First-principles data

Within r2SCAN+U, FeO4Sr2 (I4/mmm) is found to have a K_0 of 126 GPa. Within DFT (r2SCAN), Ca2CdCl2O2 (C2/m) is found to have a K_0 of 54 GPa.